First-principles data

rev-vdW-DF2 predicts that Ru(acac)(CO)2 adsorbed on Al/Ru-terminated RuAl(110) (acac: acetylacetonate) has a d_max(C-O) within the adsorbate of 1.34 Å and a d_max(Ru-C) within the adsorbate of 2.04 Å.
rev-vdW-DF2 predicts that AlH(acac) adsorbed on Al/Cu-terminated η2-CuAl(001) (axes b < c < a) (acac: acetylacetonate) has a d_max(C-O) within the adsorbate of 1.50 Å and an Al-H bond length of the adsorbed species of 1.59 Å.